Computed values

At the rev-vdW-DF2 level, PF$_{2}$ adsorbed on the Pt(111) surface shows a shortest bond from adsorbate P to surface Pt of 2.20 Å and a F-P bond length within the adsorbate of 1.58 Å.